Within r2SCAN+rVV10, the (11-20) face of Al6Cu2AgNi (space group P3m1) (4.1 Å film) is found to have a density of states within about 0.2 eV of the Fermi energy of 0.325 states/eV per atom.
The (001) face of Sc3Se2S (space group Immm) (17.1 Å film) was studied in r2SCAN+SOC, where its density of states within about 0.2 eV of the Fermi energy equals 0.493 states/eV per atom.
The (110) face of FeTa (space group Pm-3m) (10.7 Å film) was studied in DFT-PBEsol, where its density of states within about 0.2 eV of the Fermi energy equals 0.826 states/eV per atom, its spin polarization near EF equals 39.54 %, its largest local magnetic moment (spin contribution) equals 0.951 μB, its E_MAE (easy axis > 0) equals 0.025 meV per atom, its areal magnetocrystalline anisotropy energy density of the film (easy axis positive) equals 0.310 mJ/m² and its orbital moment m_orb of the most strongly magnetic element equals 0.023 μB.
The (100) face of Zn2Rh2Sr (space group I4/mmm) (6.4 Å film) was studied in DFT-PBEsol, where its density of states within about 0.2 eV of the Fermi energy equals 0.935 states/eV per atom.
Within r2SCAN+SOC, the (110) face of PdRh2Ru (space group P4/mmm) (5.7 Å film) (remark: doubtful) is found to have a density of states within about 0.2 eV of the Fermi energy of 1.216 states/eV per atom.
A (110) film of PdNi2Zn3 (about 8 Å thick, with Pt for the outermost Ni) was studied in DFT-HSE06 (remark: doubtful), where its density of states within about 0.2 eV of the Fermi energy equals 0.401 states/eV per atom.
Within DFT-HSE06, the (001) face of AlCo8 (space group I4/mmm) (3.5 Å film) (remark: doubtful: the cells may be in different spin or electronic states, so their differences needn't come from the stated change) is found to have a density of states within about 0.2 eV of the Fermi energy of 0.161 states/eV per atom, a spin polarization near EF of 84.53 % and a largest local magnetic moment (spin contribution) of 2.192 μB.
Within HSE12s, the (10-10) face of Rh5Cr (space group P-62m) (8.0 Å film) is found to have a density of states within about 0.2 eV of the Fermi energy of 0.659 states/eV per atom.
The (010) face of Sb4Se3Te3 (space group Immm) (12.1 Å film) was studied in DFT-PBEsol, where its density of states within about 0.2 eV of the Fermi energy equals 0.556 states/eV per atom.
Within DFT-r2SCAN, the (111) face of L12 Sn3U (10.5 Å film) (remark: not the ground state) is found to have a density of states within about 0.2 eV of the Fermi energy of 0.756 states/eV per atom.
The (10-10) surface of Ru5Co (space group R32) (6.6 Å film) was studied in DFT-PBEsol (remark: doubtful), where its density of states within about 0.2 eV of the Fermi energy equals 1.433 states/eV per atom, its spin polarization near EF equals -6.67 % and its largest local magnetic moment (spin contribution) equals 1.492 μB.
In5AsSb4 (space group R-3m) was studied in DFT-HSE06, where its density of states within about 0.2 eV of the Fermi energy equals 0.527 states/eV per atom.